Relaxed structures from a DFT study of Pt on Al's site in Al7BN8 (Cm)

They can include metastable forms and reference structures, such as a clean host or a free molecule. Learned potentials proposed many of the starting structures, and made any amorphous part.

A periodic cell (Al41B6N48Pt, net moment 1 μB), relaxed in HSE06 with forces of up to 0.14 eV/Å left:
96
Lattice="9.7657 0 0.0055 4.8829 -9.1373 0.0027 -0.0177 0 -10.5579" pbc="T T T"
Al 4.886 -9.112 -10.543
N 8.005 -9.067 -10.489
Al 9.888 -9.098 -10.52
N 12.916 -6.062 -10.549
N 8.018 -3.016 -10.518
Al 9.908 -3.031 -10.533
Al 7.362 -4.59 -9.816
Al 2.543 -4.568 -9.664
N 10.458 -4.578 -9.702
N 5.407 -7.605 -9.621
N 10.408 -7.56 -9.622
Al 12.304 -7.549 -9.634
N 5.494 -4.515 -9.647
N 5.479 -1.522 -9.621
Al 7.352 -1.537 -9.64
N 10.344 -1.481 -9.611
Al 2.464 -1.422 -9.611
Pt 7.684 -7.253 -9.433
N 8.095 -5.309 -8.295
Al 9.867 -4.742 -7.968
Al 5.007 -4.598 -7.857
Al 4.901 -1.496 -7.862
Al 9.844 -7.656 -7.82
Al 4.979 -7.631 -7.844
N 12.824 -7.485 -7.772
N 3.075 -4.717 -7.792
Al 9.827 -1.576 -7.836
N 3.002 -1.477 -7.764
N 7.875 -1.645 -7.733
N 7.956 -7.991 -7.523
Al 7.371 -6.298 -6.954
N 5.55 -6.11 -6.97
N 10.655 -6.143 -6.998
B 12.248 -6.114 -6.977
N 10.337 -3.163 -7.048
Al 2.446 -3.117 -6.986
N 5.732 -2.992 -6.979
N 0.801 -0.06 -6.985
N 5.557 -0.034 -6.969
Al 12.264 -9.073 -6.942
B 2.457 -0.106 -6.919
B 7.178 -2.61 -6.769
N 12.751 -6.092 -5.377
N 7.821 -2.967 -5.435
Al 4.872 -6.096 -5.266
N 8.02 -6.072 -5.262
Al 9.903 -6.093 -5.266
N 3.091 -3.05 -5.254
Al 9.749 -3.054 -5.305
N 2.963 -0.065 -5.324
Al 4.859 -0.011 -5.261
N 12.893 -9.123 -5.223
Al 4.954 -3.035 -5.225
Al 0.123 -0.009 -5.24
N 5.499 -7.593 -4.36
Al 7.381 -7.594 -4.372
N 10.376 -7.644 -4.365
N 5.477 -4.579 -4.372
Al 7.347 -4.575 -4.418
Al 2.484 -4.541 -4.355
N 10.369 -4.535 -4.378
Al 12.255 -7.631 -4.341
Al 2.468 -1.578 -4.313
N 10.349 -1.572 -4.349
N 5.485 -1.501 -4.329
Al 7.361 -1.435 -4.297
Al 4.959 -7.614 -2.58
Al 9.843 -7.589 -2.589
N 7.928 -7.471 -2.569
N 7.923 -4.614 -2.624
Al 9.839 -4.556 -2.599
Al 4.959 -4.533 -2.582
Al 9.844 -1.495 -2.558
N 12.808 -7.738 -2.505
N 3.047 -4.407 -2.519
N 3.028 -1.629 -2.477
Al 4.944 -1.513 -2.549
N 7.925 -1.357 -2.489
N 5.708 -6.071 -1.781
B 7.358 -6.058 -1.843
N 10.46 -6.075 -1.766
N 5.55 -9.118 -1.708
Al 7.385 -9.066 -1.662
N 10.595 -9.115 -1.722
B 12.228 -9.111 -1.697
Al 12.289 -6.068 -1.707
B 2.462 -3.004 -1.703
N 5.556 -3.026 -1.707
Al 7.397 -3.02 -1.707
N 10.597 -3.026 -1.735
N 7.927 -5.935 -0.453
N 12.754 -9.123 -0.104
Al 9.802 -6.055 -0.051
N 2.993 -2.984 -0.119
Al 5.047 -6.082 0
Al 4.882 -3.012 0.002

A periodic cell (Al41B6N48Pt, charge -1), relaxed in HSE06 with forces of up to 0.14 eV/Å left:
96
Lattice="9.7657 0 0.0055 4.8829 -9.1373 0.0027 -0.0177 0 -10.5579" pbc="T T T"
Al 9.931 -9.077 -10.508
N 8.03 -9.027 -10.47
Al 5.01 -6.104 -10.55
Al 9.902 -3.051 -10.531
N 8.014 -3.027 -10.524
Al 7.364 -4.603 -9.82
Al 2.527 -4.558 -9.666
N 10.446 -4.589 -9.694
N 5.496 -4.528 -9.652
Al 7.335 -1.554 -9.656
N 5.004 -7.66 -9.624
N 10.594 -7.594 -9.633
Al 12.518 -7.561 -9.648
N 5.467 -1.538 -9.624
N 10.352 -1.497 -9.62
Al 2.474 -1.394 -9.618
Pt 7.777 -7.184 -9.396
N 8.08 -5.259 -8.264
Al 9.859 -4.734 -7.962
Al 9.873 -7.65 -7.886
Al 5.006 -4.601 -7.865
Al 4.898 -1.493 -7.867
Al 4.958 -7.629 -7.835
N 3.078 -4.702 -7.797
Al 9.831 -1.567 -7.847
N 3.001 -1.467 -7.766
N 12.809 -7.457 -7.689
N 7.874 -1.637 -7.742
N 7.979 -7.975 -7.502
Al 7.371 -6.299 -6.955
N 5.548 -6.107 -6.965
N 10.642 -6.137 -6.996
B 12.234 -6.141 -6.967
N 10.337 -3.152 -7.048
Al 2.446 -3.11 -6.994
N 5.729 -2.99 -6.982
N 0.803 -0.055 -6.985
N 5.551 -0.034 -6.978
Al 12.252 -9.064 -6.936
B 2.463 -0.088 -6.922
B 7.176 -2.608 -6.781
N 12.743 -6.085 -5.351
N 7.817 -2.969 -5.446
Al 4.862 -6.097 -5.265
N 8.009 -6.072 -5.253
Al 9.892 -6.099 -5.272
Al 9.746 -3.056 -5.308
N 3.084 -3.048 -5.257
N 2.958 -0.065 -5.318
Al 4.851 -0.005 -5.276
N 12.888 -9.13 -5.217
Al 4.947 -3.038 -5.23
Al 0.119 -0.01 -5.242
N 5.493 -7.595 -4.357
Al 7.375 -7.595 -4.368
N 10.371 -7.647 -4.368
N 5.472 -4.579 -4.371
Al 7.341 -4.576 -4.419
Al 2.473 -4.537 -4.353
N 10.357 -4.538 -4.377
N 10.348 -1.575 -4.355
Al 12.252 -7.634 -4.335
Al 2.466 -1.575 -4.312
N 5.474 -1.503 -4.337
Al 7.349 -1.444 -4.307
Al 4.956 -7.622 -2.572
Al 9.838 -7.597 -2.59
N 7.926 -7.476 -2.568
N 7.916 -4.616 -2.629
Al 9.827 -4.571 -2.591
Al 4.953 -4.546 -2.577
Al 4.933 -1.52 -2.552
Al 9.841 -1.507 -2.567
N 12.808 -7.743 -2.508
N 3.041 -4.4 -2.53
N 3.021 -1.627 -2.475
N 7.922 -1.387 -2.514
N 5.714 -6.082 -1.772
B 7.364 -6.063 -1.828
N 10.452 -6.088 -1.767
N 5.556 -9.132 -1.715
N 10.582 -9.13 -1.74
Al 12.276 -6.066 -1.718
B 2.456 -3.002 -1.7
N 5.549 -3.035 -1.711
Al 7.392 -3.033 -1.709
N 10.59 -3.035 -1.736
B 7.33 -0.01 -1.695
Al 7.394 -9.058 -1.637
N 7.956 -5.919 -0.455
N 7.844 -0.064 -0.178
N 2.986 -2.969 -0.123
Al 9.837 -6.12 -0.013
N 12.92 -5.995 -0.033
Al 4.872 -3.025 0
Al 9.736 -0.026 -0.011

A periodic cell (Al41B6N48Pt, charge -2, net moment 1 μB), relaxed in HSE06:
96
Lattice="9.7657 0 0.0055 4.8829 -9.1373 0.0027 -0.0177 0 -10.5579" pbc="T T T"
Al 4.897 -9.127 -10.547
Al 5.021 -6.079 -10.539
N 12.884 -6.073 -10.54
Al 4.855 -3.028 -10.543
N 8.002 -3.043 -10.513
Al 9.873 -3.047 -10.518
Al 5.001 0.001 -10.531
N 5.344 -7.617 -9.619
N 10.413 -7.596 -9.629
Al 12.303 -7.578 -9.634
Al 2.472 -4.601 -9.646
Al 7.367 -4.605 -9.621
N 10.354 -4.6 -9.627
N 5.466 -4.523 -9.633
Al 7.38 -1.553 -9.636
N 5.509 -1.546 -9.62
N 10.375 -1.496 -9.625
Al 2.498 -1.439 -9.64
Pt 7.544 -7.198 -9.389
Al 4.951 -4.582 -7.856
Al 9.802 -4.559 -7.853
Al 4.95 -1.516 -7.852
Al 9.809 -7.65 -7.843
Al 4.97 -7.602 -7.839
N 12.792 -7.476 -7.759
N 3.021 -4.715 -7.792
N 7.926 -1.621 -7.79
Al 9.841 -1.529 -7.847
N 3.039 -1.439 -7.78
N 7.9 -4.336 -7.745
N 7.949 -7.897 -7.474
Al 7.377 -6.108 -7.077
Al 12.268 -9.131 -6.965
N 5.525 -6.081 -6.974
N 10.574 -6.095 -7.012
B 12.207 -6.099 -6.999
Al 2.493 -3.064 -6.982
N 10.42 -3.051 -6.985
N 5.695 -3.038 -7.004
B 7.348 -3.032 -6.998
N 0.812 -0.018 -6.982
N 5.555 -0.019 -6.973
B 2.465 -0.032 -6.909
N 12.733 -6.094 -5.388
N 7.852 -3.013 -5.399
Al 4.87 -6.089 -5.274
N 7.995 -6.069 -5.287
Al 9.864 -6.092 -5.266
N 3.119 -3.06 -5.25
Al 4.996 -3.036 -5.258
Al 9.747 -3.047 -5.274
N 2.967 -0.064 -5.315
Al 4.862 -0.011 -5.268
N 12.891 -9.135 -5.23
Al 0.12 -0.008 -5.242
N 5.488 -7.588 -4.361
Al 7.376 -7.577 -4.396
N 10.369 -7.638 -4.362
Al 12.25 -7.642 -4.356
N 5.476 -4.582 -4.363
Al 7.358 -4.58 -4.419
Al 2.486 -4.547 -4.363
N 10.375 -4.546 -4.362
Al 2.476 -1.59 -4.326
N 10.358 -1.562 -4.335
N 5.489 -1.501 -4.336
Al 7.369 -1.487 -4.344
Al 4.964 -7.617 -2.577
Al 9.83 -7.601 -2.579
N 7.92 -7.477 -2.571
N 7.912 -4.635 -2.615
Al 9.826 -4.578 -2.583
Al 4.946 -4.542 -2.581
Al 4.939 -1.525 -2.554
Al 9.837 -1.509 -2.554
N 12.809 -7.742 -2.517
N 3.032 -4.439 -2.522
N 3.02 -1.676 -2.511
N 7.921 -1.386 -2.503
N 5.692 -6.071 -1.768
B 7.345 -6.022 -1.802
N 5.551 -9.129 -1.717
Al 7.397 -9.104 -1.677
N 10.612 -9.129 -1.738
N 10.437 -6.09 -1.73
Al 12.271 -6.09 -1.698
B 2.455 -3.034 -1.701
N 5.54 -3.038 -1.704
Al 7.385 -3.049 -1.684
N 10.584 -3.048 -1.722
B 7.347 0 -1.714
N 7.895 -5.876 -0.408
N 2.971 -3.054 -0.116
N 7.882 -0.004 -0.13
Al 9.736 -6.099 -0.007
N 3.21 -0.087 -0.042

A periodic cell (Al41B6N48Pt, charge -3), relaxed in HSE06:
96
Lattice="9.7657 0 0.0055 4.8829 -9.1373 0.0027 -0.0177 0 -10.5579" pbc="T T T"
Al 9.925 -9.134 -10.518
Al 9.722 -6.172 -10.501
Al 5.026 -6.115 -10.525
Al 4.853 -3.056 -10.541
N 7.999 -3.07 -10.51
Al 9.871 -3.079 -10.516
N 5.025 -7.69 -9.623
N 10.578 -7.646 -9.64
Al 12.489 -7.603 -9.645
Al 2.466 -4.609 -9.647
Al 7.385 -4.641 -9.607
N 10.356 -4.617 -9.621
N 5.478 -4.546 -9.632
N 5.498 -1.576 -9.622
Al 7.366 -1.579 -9.645
N 10.385 -1.525 -9.632
Al 2.508 -1.434 -9.644
Pt 7.64 -7.129 -9.349
Al 9.805 -7.638 -7.915
Al 4.954 -4.59 -7.859
Al 9.791 -4.574 -7.855
Al 4.946 -1.519 -7.854
Al 9.839 -1.534 -7.856
Al 4.968 -7.61 -7.831
N 3.028 -4.713 -7.794
N 7.926 -1.601 -7.801
N 3.036 -1.452 -7.784
N 12.792 -7.455 -7.693
N 7.894 -4.304 -7.723
N 7.957 -7.908 -7.452
Al 7.392 -6.109 -7.094
Al 12.253 -9.117 -6.965
N 5.534 -6.085 -6.971
N 10.571 -6.101 -7.011
B 12.202 -6.131 -6.994
Al 2.489 -3.075 -6.988
N 10.414 -3.058 -6.986
N 5.688 -3.04 -7
B 7.344 -3.033 -6.991
N 0.81 -0.03 -6.98
N 5.543 -0.016 -6.987
B 2.46 -0.031 -6.913
N 12.731 -6.096 -5.365
N 7.847 -3.016 -5.395
Al 4.865 -6.098 -5.275
N 7.99 -6.075 -5.287
Al 9.86 -6.107 -5.274
Al 9.743 -3.061 -5.276
Al 4.986 -3.047 -5.258
N 2.961 -0.075 -5.312
Al 4.855 -0.011 -5.285
N 3.11 -3.068 -5.249
Al 0.112 -0.02 -5.245
N 8 -0.01 -5.229
N 5.486 -7.601 -4.363
Al 7.374 -7.588 -4.401
N 10.366 -7.649 -4.363
Al 2.476 -4.555 -4.357
N 5.472 -4.591 -4.36
Al 7.355 -4.588 -4.421
N 10.364 -4.56 -4.356
Al 12.248 -7.65 -4.349
Al 2.474 -1.596 -4.323
N 10.357 -1.574 -4.339
N 5.475 -1.509 -4.342
Al 7.357 -1.498 -4.348
Al 4.959 -7.636 -2.576
Al 9.828 -7.619 -2.577
N 7.919 -7.5 -2.579
N 7.905 -4.651 -2.621
Al 4.939 -4.566 -2.575
Al 9.816 -4.609 -2.568
Al 4.933 -1.545 -2.556
Al 9.833 -1.533 -2.56
N 12.811 -7.752 -2.521
N 3.026 -4.445 -2.526
N 3.017 -1.686 -2.505
N 7.917 -1.425 -2.522
N 5.694 -6.095 -1.765
B 7.343 -6.04 -1.793
N 5.72 -0.02 -1.755
Al 7.405 -9.108 -1.662
N 10.425 -6.117 -1.714
Al 12.256 -6.103 -1.697
N 5.537 -3.059 -1.706
Al 7.384 -3.077 -1.681
N 10.579 -3.069 -1.723
B 2.453 -3.047 -1.698
B 7.335 -0.053 -1.705
N 0.675 -0.015 -1.729
N 7.911 -5.877 -0.425
N 7.864 -0.088 -0.196
N 2.97 -3.053 -0.121
N 12.907 -6.035 -0.011
N 3.228 -0.057 -0.021
Al 9.758 -0.053 -0.013

A periodic cell (Al41B6N48Pt, charge +3), relaxed in HSE06 with forces of up to 0.37 eV/Å left:
96
Lattice="9.7657 0 0.0055 4.8829 -9.1373 0.0027 -0.0177 0 -10.5579" pbc="T T T"
N 7.942 -9.105 -10.485
Al 9.852 -9.116 -10.535
N 12.927 -6.081 -10.547
N 8.023 -3.078 -10.506
Al 9.911 -3.041 -10.542
Al 12.266 -7.653 -9.887
Al 7.353 -4.637 -9.769
N 5.514 -7.569 -9.663
N 10.321 -7.546 -9.653
N 10.429 -4.583 -9.666
Al 7.364 -1.57 -9.675
Al 2.518 -4.589 -9.639
N 5.482 -4.513 -9.627
Al 2.462 -1.471 -9.599
N 5.486 -1.508 -9.629
N 10.355 -1.478 -9.626
Pt 7.543 -7.422 -9.402
N 8.045 -5.468 -8.255
N 12.667 -7.824 -8.073
Al 9.777 -4.699 -7.952
Al 4.72 -7.502 -7.948
Al 10.737 -7.514 -7.862
Al 9.814 -1.557 -7.888
Al 4.986 -1.472 -7.865
Al 4.996 -4.523 -7.84
N 3.056 -4.648 -7.719
N 7.884 -1.744 -7.747
N 3.085 -1.465 -7.711
N 6.97 -8.308 -7.437
N 5.582 -8.981 -7.119
N 10.345 -3.099 -7.051
N 10.42 -9.089 -6.979
N 5.394 -6.076 -6.998
N 5.741 -2.976 -6.958
Al 7.412 -0.107 -6.967
Al 7.189 -6.378 -6.938
N 10.728 -5.948 -6.915
Al 2.44 -3.05 -6.929
B 2.763 -0.293 -6.808
B 12.173 -5.62 -6.715
B 7.199 -2.673 -6.75
N 12.742 -5.99 -5.355
N 7.839 -2.993 -5.422
Al 5.019 -9.084 -5.252
N 12.911 -9.109 -5.263
N 7.994 -6.12 -5.316
Al 4.865 -6.044 -5.251
Al 9.755 -3.025 -5.299
N 3.048 -0.099 -5.345
Al 9.828 -9.126 -5.233
Al 9.863 -6.07 -5.233
N 3.1 -3.036 -5.22
Al 4.971 -3.022 -5.203
N 5.515 -7.558 -4.385
Al 7.392 -7.6 -4.365
N 10.387 -7.609 -4.363
Al 12.256 -7.607 -4.364
N 5.502 -4.562 -4.362
Al 7.366 -4.604 -4.4
N 10.345 -4.509 -4.359
N 10.384 -1.518 -4.394
Al 2.461 -4.475 -4.271
Al 2.497 -1.58 -4.276
N 5.519 -1.487 -4.332
Al 7.388 -1.445 -4.307
Al 4.959 -7.608 -2.601
Al 9.864 -7.59 -2.578
N 7.942 -7.494 -2.568
N 7.927 -4.687 -2.575
Al 9.836 -4.556 -2.577
Al 4.981 -4.527 -2.579
Al 9.854 -1.495 -2.589
N 12.814 -7.725 -2.542
N 3.06 -4.387 -2.483
N 3.05 -1.637 -2.455
Al 4.971 -1.519 -2.549
N 7.939 -1.393 -2.518
N 5.722 -6.079 -1.79
B 7.357 -6.114 -1.82
N 5.558 -9.115 -1.747
Al 7.382 -9.09 -1.695
N 10.6 -9.121 -1.72
N 10.466 -6.071 -1.748
Al 12.298 -6.057 -1.728
Al 7.405 -3.054 -1.704
B 2.469 -3.01 -1.693
N 5.568 -3.029 -1.697
N 10.605 -3.019 -1.738
B 7.365 -0.03 -1.744
N 7.91 -6.056 -0.358
N 7.903 -0.054 -0.22
Al 9.791 -6.037 -0.053
N 2.994 -3.006 -0.078
Al 4.936 -9.129 -0.035
Al 5.05 -6.036 -0.045
Al 4.886 -3.015 0.003

A periodic cell (Al41B6N48Pt, charge -1, net moment 2 μB), relaxed in HSE06:
96
Lattice="9.7657 0 0.0055 4.8829 -9.1373 0.0027 -0.0177 0 -10.5579" pbc="T T T"
Al 9.914 -9.134 -10.54
N 8.008 -3.028 -10.546
Al 9.883 -3.042 -10.535
Al 2.471 -4.596 -9.655
N 5.477 -4.538 -9.651
Al 7.365 -4.547 -9.678
Al 7.371 -1.553 -9.652
N 5.327 -7.631 -9.637
N 10.398 -7.59 -9.636
Al 12.296 -7.573 -9.645
N 10.353 -4.599 -9.645
N 5.495 -1.551 -9.638
N 10.369 -1.493 -9.634
Al 2.483 -1.444 -9.623
Pt 7.528 -7.35 -9.475
Al 4.951 -4.599 -7.871
Al 9.817 -4.574 -7.868
Al 4.949 -1.53 -7.862
Al 9.836 -1.542 -7.855
Al 9.827 -7.661 -7.844
Al 4.955 -7.624 -7.848
N 12.786 -7.49 -7.775
N 3.024 -4.722 -7.804
N 7.903 -4.42 -7.798
N 7.918 -1.656 -7.808
N 3.037 -1.435 -7.782
N 7.945 -7.892 -7.515
N 5.534 -6.103 -6.995
Al 7.376 -6.124 -7.003
N 10.574 -6.105 -7.021
B 12.208 -6.109 -7.006
Al 2.493 -3.071 -6.986
N 5.699 -3.06 -7.025
B 7.336 -3.057 -7.017
N 10.417 -3.064 -7
N 0.812 -0.028 -6.993
N 5.552 -0.034 -6.986
Al 7.383 -0.013 -6.981
B 2.46 -0.036 -6.912
N 12.732 -6.101 -5.404
N 7.852 -3.04 -5.429
Al 4.867 -6.101 -5.287
N 8.005 -6.086 -5.264
Al 9.88 -6.1 -5.267
N 3.121 -3.061 -5.256
Al 9.751 -3.057 -5.288
Al 4.998 -3.05 -5.272
N 2.965 -0.059 -5.328
Al 0.12 -0.017 -5.252
Al 4.864 -0.02 -5.277
N 8.011 -0.01 -5.252
Al 12.252 -7.654 -4.371
N 5.487 -7.597 -4.369
Al 7.372 -7.59 -4.381
N 10.371 -7.65 -4.372
Al 2.488 -4.55 -4.372
N 5.477 -4.595 -4.377
Al 7.358 -4.588 -4.414
N 10.377 -4.551 -4.371
N 5.49 -1.514 -4.354
Al 7.37 -1.499 -4.37
Al 2.478 -1.59 -4.333
N 10.36 -1.57 -4.347
Al 4.955 -7.619 -2.588
Al 9.832 -7.601 -2.593
N 7.92 -7.472 -2.561
N 7.913 -4.639 -2.609
Al 9.831 -4.575 -2.595
Al 4.945 -4.544 -2.596
Al 4.945 -1.53 -2.575
Al 9.834 -1.509 -2.57
N 12.802 -7.745 -2.528
N 3.032 -4.431 -2.529
N 3.025 -1.657 -2.501
N 7.917 -1.382 -2.525
N 10.601 -9.132 -1.751
N 5.693 -6.073 -1.779
B 7.342 -6.02 -1.805
N 5.546 -9.129 -1.724
Al 7.384 -9.091 -1.693
B 12.223 -9.136 -1.731
N 10.435 -6.09 -1.743
Al 12.269 -6.087 -1.713
B 2.453 -3.028 -1.711
N 5.54 -3.041 -1.719
Al 7.382 -3.037 -1.714
N 10.588 -3.045 -1.735
N 7.888 -5.906 -0.388
N 2.971 -3.033 -0.12
N 7.86 -0.004 -0.142
Al 5.025 -6.087 -0.004
Al 9.749 -6.095 -0.027
N 12.897 -6.069 0.007
Al 4.872 -3.038 -0.002
Al 0.003 -0.001 -0.01
N 3.193 -0.031 -0.012

A periodic cell (Al41B6N48Pt, charge +3, net moment 2 μB), relaxed in DD-RSH-CAM:
96
Lattice="9.7657 0 0.0055 4.8829 -9.1373 0.0027 -0.0177 0 -10.5579" pbc="T T T"
Al 4.866 -3.013 -10.552
Al 5.023 -0.007 -10.551
N 7.994 -9.11 -10.499
N 12.946 -6.095 -10.542
N 8.017 -3.05 -10.517
Al 9.902 -3.035 -10.539
Al 12.323 -7.657 -9.847
Al 7.348 -4.58 -9.767
N 10.467 -4.57 -9.677
N 5.649 -7.593 -9.627
N 10.286 -7.544 -9.634
Al 2.548 -4.588 -9.641
N 5.482 -4.52 -9.624
Al 7.359 -1.566 -9.649
Al 2.434 -1.489 -9.607
N 5.484 -1.517 -9.614
N 10.33 -1.487 -9.609
Pt 7.757 -7.441 -9.463
N 8.102 -5.381 -8.307
N 12.755 -7.884 -8.062
Al 9.828 -4.703 -7.963
Al 4.895 -7.672 -7.874
Al 4.901 -1.454 -7.857
Al 10.763 -7.547 -7.84
Al 4.991 -4.57 -7.829
Al 9.784 -1.616 -7.849
N 2.983 -1.442 -7.764
N 3.064 -4.653 -7.709
N 7.858 -1.789 -7.74
N 7.611 -7.993 -7.569
N 10.442 -9.112 -6.981
N 5.466 -6.134 -6.996
N 10.331 -3.151 -7.03
N 5.695 -2.988 -6.958
N 0.741 -0.092 -6.993
Al 7.427 -0.147 -6.95
Al 7.295 -6.228 -6.944
N 10.743 -5.973 -6.919
Al 2.423 -3.031 -6.943
B 2.367 -0.206 -6.922
B 12.181 -5.622 -6.708
B 7.155 -2.684 -6.749
N 12.746 -5.986 -5.356
N 7.802 -2.986 -5.41
N 2.94 -0.042 -5.388
Al 9.732 -9.115 -5.28
Al 4.871 -6.065 -5.256
N 7.991 -6.069 -5.28
Al 9.729 -3.037 -5.288
N 12.881 -9.115 -5.238
Al 9.86 -6.065 -5.227
N 3.075 -3.018 -5.228
Al 4.939 -3.018 -5.202
Al 0.101 -0.001 -5.224
N 5.477 -7.576 -4.375
Al 7.353 -7.587 -4.386
N 10.358 -7.617 -4.377
Al 12.231 -7.615 -4.371
N 5.476 -4.564 -4.357
Al 7.336 -4.58 -4.386
N 10.343 -4.516 -4.351
N 10.349 -1.554 -4.351
Al 2.455 -4.463 -4.28
Al 2.458 -1.549 -4.311
N 5.463 -1.468 -4.344
Al 7.336 -1.433 -4.304
Al 4.938 -7.618 -2.599
Al 9.848 -7.589 -2.594
N 7.916 -7.479 -2.567
N 7.916 -4.674 -2.559
Al 9.835 -4.555 -2.578
Al 4.96 -4.527 -2.572
Al 4.944 -1.519 -2.561
Al 9.834 -1.503 -2.57
N 12.798 -7.725 -2.541
N 3.044 -4.393 -2.483
N 3.029 -1.627 -2.471
N 7.917 -1.383 -2.517
B 7.316 -6.114 -1.854
N 5.707 -6.085 -1.777
N 10.46 -6.076 -1.75
B 7.359 -0.019 -1.752
N 5.546 -9.117 -1.73
Al 7.365 -9.094 -1.716
N 10.591 -9.119 -1.733
Al 12.296 -6.065 -1.724
B 2.455 -3.015 -1.694
N 5.552 -3.026 -1.7
Al 7.385 -3.029 -1.7
N 10.594 -3.025 -1.726
N 7.932 -5.966 -0.408
N 7.896 -0.043 -0.212
Al 9.843 -6.009 -0.05
N 2.995 -3.004 -0.091
Al 4.948 -9.135 -0.014
Al 5.077 -6.066 -0.007

A periodic cell (Al41B6N48Pt, charge +2, net moment 1 μB), relaxed in DD-RSH-CAM:
96
Lattice="9.7657 0 0.0055 4.8829 -9.1373 0.0027 -0.0177 0 -10.5579" pbc="T T T"
N 7.976 -9.103 -10.493
Al 9.869 -9.125 -10.536
N 12.95 -6.09 -10.547
Al 4.865 -3.009 -10.55
N 8.014 -3.05 -10.524
Al 9.9 -3.035 -10.538
Al 12.317 -7.65 -9.85
Al 7.356 -4.608 -9.801
N 10.46 -4.576 -9.685
Al 7.355 -1.564 -9.656
N 5.621 -7.581 -9.619
N 10.315 -7.53 -9.647
Al 2.542 -4.59 -9.647
N 5.484 -4.514 -9.628
Al 2.444 -1.463 -9.601
N 5.481 -1.508 -9.615
N 10.33 -1.487 -9.608
Pt 7.719 -7.367 -9.434
N 8.082 -5.372 -8.296
N 12.748 -7.884 -8.06
Al 9.818 -4.711 -7.971
Al 4.892 -7.683 -7.874
Al 4.895 -1.455 -7.858
Al 10.75 -7.552 -7.849
Al 5.005 -4.58 -7.834
Al 9.785 -1.618 -7.848
N 2.986 -1.46 -7.754
N 3.068 -4.662 -7.709
N 7.855 -1.788 -7.744
N 7.62 -8.045 -7.564
N 10.441 -9.116 -6.977
N 5.471 -6.147 -6.995
N 10.328 -3.159 -7.033
N 5.692 -2.989 -6.959
N 0.722 -0.101 -6.984
Al 7.426 -0.146 -6.95
Al 7.306 -6.281 -6.947
N 10.74 -5.978 -6.922
Al 2.423 -3.038 -6.943
B 2.373 -0.191 -6.906
B 7.153 -2.683 -6.756
B 12.181 -5.631 -6.714
N 12.749 -5.992 -5.358
N 7.802 -2.984 -5.419
N 2.939 -0.06 -5.352
Al 9.724 -9.119 -5.274
Al 4.876 -6.07 -5.26
N 7.993 -6.078 -5.282
Al 9.729 -3.042 -5.29
N 12.879 -9.118 -5.235
Al 9.86 -6.07 -5.228
N 3.073 -3.024 -5.225
Al 4.937 -3.019 -5.204
Al 0.101 -0.009 -5.222
N 5.478 -7.58 -4.374
Al 7.359 -7.596 -4.377
N 10.365 -7.621 -4.379
Al 12.235 -7.617 -4.368
N 5.474 -4.566 -4.365
Al 7.338 -4.579 -4.397
N 10.351 -4.519 -4.357
Al 2.46 -4.468 -4.278
Al 2.458 -1.555 -4.296
N 10.344 -1.562 -4.345
N 5.465 -1.472 -4.339
Al 7.337 -1.437 -4.303
Al 4.949 -7.608 -2.594
Al 9.851 -7.586 -2.595
N 7.93 -7.478 -2.577
N 7.917 -4.647 -2.599
Al 4.968 -4.527 -2.574
Al 9.829 -4.549 -2.586
Al 4.942 -1.514 -2.553
Al 9.836 -1.496 -2.563
N 12.804 -7.722 -2.541
N 3.051 -4.39 -2.486
N 3.028 -1.626 -2.462
N 7.917 -1.378 -2.516
N 5.712 -6.074 -1.782
B 7.362 -6.084 -1.835
N 10.47 -6.068 -1.767
N 5.551 -9.11 -1.728
Al 7.378 -9.073 -1.69
N 10.591 -9.114 -1.725
Al 12.3 -6.06 -1.725
B 2.459 -3.003 -1.689
N 5.554 -3.022 -1.699
Al 7.39 -3.034 -1.711
N 10.595 -3.021 -1.725
B 7.359 -0.016 -1.745
N 7.922 -5.996 -0.414
N 7.904 -0.04 -0.212
Al 9.805 -6.009 -0.079
N 2.992 -3.002 -0.086
Al 4.956 -9.126 -0.008
Al 5.086 -6.064 -0.012
